Computed values

ordered PbS0.8Te0.2(001) surface in Immm, #71 (10.6 Å film) was studied in HSE06, where its calculated VBM–CBM gap equals 0.16 eV. Rubidium on the barium site (Rb_{Ba}) in BaMgB2O5 in C2, #5 (1 in 6) was studied in r2SCAN+D4 (remark: doubtful: it includes the strain energy of another functional's geometry), where its ΔE_sub equals 5.38 eV. SrAgTeF(100) surface in P4/nmm, #129 (4.3 Å film) was studied in r2SCAN, where its surface energy per unit area equals 0.50 J m⁻². Within PET-MAD-S 1.6 (machine-learned potential), a neutral Pd vacancy in BaPdSb2 in P21/m (32-atom cell, from the pure elements) is found to have a formation energy of 1.30 eV.